GGA-PBEsol run on UBC (uranium boron carbide) (#63), +2.4% biaxial strain in the (001) plane finished: lowest optical phonon at the zone centre (negative if imaginary) = 123.5 cm⁻¹
GGA-PBEsol run on NaHSe (P21/m) finished: lowest optical phonon at the zone centre (negative if imaginary) = 47.82 cm⁻¹, mean electronic relative permittivity = 4.094, long-wavelength refractive index (mean over directions) = 2.023
SevenNet-0 (machine-learned potential) run on ZrW₂NbC₄ (#12) finished: lowest optical phonon at the zone centre (negative if imaginary) = 40.40 cm⁻¹
SevenNet-0 (machine-learned potential) run on Pd₇Cu (#225) finished: lowest optical phonon at the zone centre (negative if imaginary) = 58.05 cm⁻¹
PET-MAD-S 1.6 (machine-learned potential) run on Mg₂Pb₃GeSn₂Te₈ (#12) finished: lowest optical phonon at the zone centre (negative if imaginary) = -49.88 cm⁻¹
MACE-MPA-0 (machine-learned potential) run on Nb3Ru4In (R-3m) finished: lowest optical phonon at the zone centre (negative if imaginary) = 92.34 cm⁻¹
GGA-PBEsol run on Ag₈Ge (#139) finished: lowest optical phonon at the zone centre (negative if imaginary) = 80.09 cm⁻¹
rVV10 run on C7H10O5 (P1) finished: lowest optical phonon at the zone centre (negative if imaginary) = 68.28 cm⁻¹
GGA-PBEsol run on TiMoInC (P63mc) finished: lowest optical phonon at the zone centre (negative if imaginary) = 68.11 cm⁻¹
GGA-PBEsol run on NbMo₆Cr (#65) finished: lowest optical phonon at the zone centre (negative if imaginary) = 156.1 cm⁻¹
PET-OMat-S (machine-learned potential) run on WNi₇ (#225) finished: lowest optical phonon at the zone centre (negative if imaginary) = 92.77 cm⁻¹
rVV10 run on C2N2O6S2 (C2/c), at 4.5 GPa (remark: doubtful: the cell isn't fully relaxed) finished: lowest optical phonon at the zone centre (negative if imaginary) = 74.91 cm⁻¹